Simulation summary

Li5CuO4 [C2/m]; TM (remark: doubtful: it includes the strain energy of another functional's geometry); ΔE<sub>f</sub> -1.62 eV atom⁻¹
Rh4Co5 [I4/mmm]; rev-vdW-DF2 (remark: doubtful: it includes the strain energy of another functional's geometry); ΔE<sub>f</sub> 0.07 eV atom⁻¹
Ta<sub>8</sub>Nb<sub>5</sub> [P-1, no. 2]; MACE-MPA-0 (machine-learned potential); ΔE<sub>f</sub> -0.01 eV atom⁻¹
β-Sr<sub>2</sub>SiO<sub>4</sub>; SCAN+rVV10 (remark: doubtful: it includes the strain energy of another functional's geometry); ΔE<sub>f</sub> -3.40 eV atom⁻¹; vs expt.: formation enthalpy -2329 kJ/mol, or -3.448 eV/atom (monoclinic)
Sc<sub>6</sub>AlN<sub>7</sub> [R-3m, no. 166]; r2SCAN+D3(BJ); ΔE<sub>f</sub> -2.13 eV atom⁻¹
Ti<sub>2</sub>TaMo<sub>3</sub> [P4mm, no. 99]; r2SCAN; ΔE<sub>f</sub> -0.10 eV atom⁻¹
In6As5Sb [P-4m2]; HSE06; ΔE<sub>f</sub> -0.33 eV atom⁻¹
Tl<sub>2</sub>ZnSnSe<sub>4</sub> [I-42m, no. 121]; HSE06; ΔE<sub>f</sub> -0.55 eV atom⁻¹
SrCaAg [I4mm, no. 107]; SCAN (remark: doubtful: it includes the strain energy of another functional's geometry); ΔE<sub>f</sub> -0.21 eV atom⁻¹
Mn<sub>2</sub>IrAl [F-43m, no. 216]; PBEsol (remark: doubtful); ΔE<sub>f</sub> -0.38 eV atom⁻¹
SrPdNiGa5 [Imm2]; PBEsol; ΔE<sub>f</sub> -0.52 eV atom⁻¹
Li<sub>3</sub>Hg<sub>2</sub>In<sub>3</sub>Se<sub>6</sub>S<sub>2</sub> [P1, no. 1]; PBEsol; ΔE<sub>f</sub> -0.70 eV atom⁻¹
NbMoSn<sub>4</sub> [I4/mcm, no. 140]; r2SCAN; ΔE<sub>f</sub> 0.03 eV atom⁻¹
MgVCo<sub>2</sub> [P4/mmm, no. 123]; PET-OMat-S (machine-learned potential); ΔE<sub>f</sub> -0.10 eV atom⁻¹
ordered Ba<sub>0.5</sub>Sr<sub>0.5</sub>TaNO<sub>2</sub> [Cm, no. 8]; PBEsol; ΔE<sub>f</sub> -2.51 eV atom⁻¹
LiCu<sub>3</sub>Cl<sub>4</sub> [I-42m, no. 121]; PET-OMAD-S (machine-learned potential); ΔE<sub>f</sub> -0.77 eV atom⁻¹
gamma-TaNO; r2SCAN; ΔE<sub>f</sub> -2.16 eV atom⁻¹
ordered W<sub>0.5</sub>Mo<sub>0.5</sub>SSe [P2/m, no. 10], sheet, 1-layer; r2SCAN+D3(BJ); ΔE<sub>f</sub> -0.76 eV atom⁻¹
Nb<sub>5</sub>Te [Cmmm, no. 65]; r2SCAN; ΔE<sub>f</sub> -0.10 eV atom⁻¹
TiTcCoSn [F-43m]; MACE-MPA-0 (machine-learned potential); ΔE<sub>f</sub> -0.30 eV atom⁻¹
PtI<sub>2</sub>Br [C2/c, no. 15]; r2SCAN; ΔE<sub>f</sub> -0.39 eV atom⁻¹
WPt8 [I4/mmm]; PET-OMAD-S (machine-learned potential); ΔE<sub>f</sub> -0.23 eV atom⁻¹
ordered Sn<sub>0.75</sub>Ge<sub>0.25</sub>SSe [Pm, no. 6], sheet, 1-layer; PET-OMat-S+D3(BJ) (machine-learned potential); ΔE<sub>f</sub> -0.31 eV atom⁻¹
ordered Ta<sub>0.25</sub>Nb<sub>0.75</sub>FeCoGa [P-43m, no. 215]; PBEsol; ΔE<sub>f</sub> -0.34 eV atom⁻¹
Ba<sub>2</sub>SnTe<sub>3</sub> [C2/c, no. 15]; r2SCAN; ΔE<sub>f</sub> -1.46 eV atom⁻¹
Mn3Co5Ni2 [P4mm]; PET-OMat-S (machine-learned potential) (remark: not the ground state); ΔE<sub>f</sub> 0.01 eV atom⁻¹
Mg8La [I4/mmm]; optB88-vdW (remark: doubtful: it includes the strain energy of another functional's geometry); ΔE<sub>f</sub> -0.05 eV atom⁻¹
MoPt<sub>3</sub> [P6<sub>3</sub>/mmc, no. 194]; r2SCAN+rVV10; ΔE<sub>f</sub> -0.25 eV atom⁻¹
LaCo<sub>2</sub>SiP [I4mm, no. 107]; HSE06 (remark: doubtful: it includes the strain energy of another functional's geometry); ΔE<sub>f</sub> -0.79 eV atom⁻¹
Pb3SnO [Pm-3m]; r2SCAN; ΔE<sub>f</sub> -0.32 eV atom⁻¹
AuSnSb [R3]; vdW-DF2 (remark: doubtful: it includes the strain energy of another functional's geometry); ΔE<sub>f</sub> 0.14 eV atom⁻¹
Y<sub>2</sub>NbVO<sub>8</sub> [I-4m2, no. 119]; PBEsol; ΔE<sub>f</sub> -3.15 eV atom⁻¹